Calculated properties

RP-type layered perovskite Ca2ZrO4, stress-free, space group Pbca, the ideal Ruddlesden-Popper cell's axes a ≤ b by LDA (remark: the same calculation in r2SCAN+rVV10 missed its lab check) -> soft-mode frequency along the a axis 100 cm^-1, frequency of the soft mode polarized along b 100 cm^-1, c-axis soft-mode frequency 199 cm^-1, soft-mode fraction of the ionic dielectric constant along a 0.13, soft-mode dielectric strength normalised to the sum over all polar phonons (E ∥ b) 0.13, relative weight of the soft mode in the phonon part of the permittivity (E ∥ c) 0.27